Compound, Symmetry, Functional, Voigt–Reuss–Hill shear modulus [GPa], Hill-averaged Young's modulus [GPa], c11 [GPa], c12 [GPa], c13 [GPa], c33 [GPa]
Zr₂Hf₂C₃N, R3m, MACE-MPA-0 (machine-learned potential), 187.6, 456.6, 522.4, 146.5, 146.1, 499.9